| Compound | Symmetry | Functional | Result |
|---|---|---|---|
| NpO(SO4) | C2/c | r²SCAN+U | net moment 0.0 μB/atom |
| CH2HgN5 | P21/c | r²SCAN+rVV10 | hole mass (at 18° from a) 0.79 m_e; hole mass (along b) 1.3 m_e; hole mass (at 18° from the normal to the ab plane) 9.3 m_e |